Simulation summary

dimagnesium germanide (space group P4/nmm) by r2SCAN meta-GGA -> lattice parameter a 4.200 angstrom, lattice parameter c 6.918 angstrom
Na₂HgBr₄ (space group Cmmm) by r2SCAN meta-GGA -> lattice parameter a 8.426 angstrom, cell length b 11.87 angstrom, lattice parameter c 4.142 angstrom
Ca₂AgCu₂ (space group C2/c) by r2SCAN meta-GGA -> lattice parameter a 9.866 angstrom, cell length b 5.632 angstrom, lattice parameter c 7.870 angstrom, mass density 4.933 g/cm3, avg. NN distance r_NN 2.720 angstrom, angle β between the conventional lattice vectors a and c 104.0 degrees
Mn2Co4AlSi (space group C2/m) by DFT (PBEsol) -> lattice parameter a 6.848 angstrom, cell length b 3.954 angstrom, lattice parameter c 6.848 angstrom, mass density 7.612 g/cm3, avg. NN distance r_NN 2.390 angstrom, mean Si–neighbor distance (8 nearest neighbors) 2.396 angstrom
FeRhCo₂ (space group I4̄m2) by r2SCAN meta-GGA -> lattice parameter a 3.658 angstrom, lattice parameter c 7.257 angstrom, mass density 9.460 g/cm3, avg. NN distance r_NN 2.576 angstrom, minimum nearest-neighbour distance 2.576 angstrom
MgZrRuRh (space group P4mm), point defect Cu(Mg), 1 in 8 by r2SCAN meta-GGA -> lattice parameter a 3.216 angstrom, lattice parameter c 6.193 angstrom, mean distance between the dopant and its 14 nearest neighbours 2.901 angstrom, relative variation of the volume per atom -1.070 %
CoAg (space group R3̄m) by DFT (PBEsol) -> lattice parameter a 2.671 angstrom, lattice parameter c 13.33 angstrom
IrWO₅ (space group Pm), point defect P(O) (next to 1 Ir and 1 W), 1 in 20 by r2SCAN meta-GGA -> lattice parameter a 3.898 angstrom, cell length b 3.756 angstrom, lattice parameter c 6.694 angstrom, mean distance between the dopant and its 2 nearest neighbours 2.106 angstrom, relative variation of the volume per atom 3.140 %
In₃Ga₃AlAs₇ (space group Cm), point defect Zn(Ga) (site 2 of 3), 1 in 9 by r2SCAN meta-GGA -> lattice parameter a 18.10 angstrom, cell length b 4.124 angstrom, lattice parameter c 10.13 angstrom, mean distance between the dopant and its 4 nearest neighbours 2.463 angstrom, relative variation of the volume per atom -0.190 %
La₂SnGe₂ (space group P4/mbm) by r2SCAN meta-GGA -> lattice parameter a 7.674 angstrom, lattice parameter c 4.494 angstrom, mass density 6.799 g/cm3, avg. NN distance r_NN 2.883 angstrom, mean Sn–neighbor distance (4 nearest neighbors) 3.075 angstrom
Ti2AlC MAX phase (space group P63/mmc), V substituting for Ti, 1 in 16 by r2SCAN meta-GGA -> lattice parameter a 3.046 angstrom, lattice parameter c 13.66 angstrom, mean distance between the dopant and its 3 nearest neighbours 2.030 angstrom, relative variation of the volume per atom -1.003 %
elemental chromium (space group Pm3̄n), point defect Pd(Cr) (12-fold site), 1 in 32 by r2SCAN meta-GGA -> lattice parameter a 4.523 angstrom, mean distance between the dopant and its 12 nearest neighbours 2.581 angstrom, relative variation of the volume per atom 0.953 %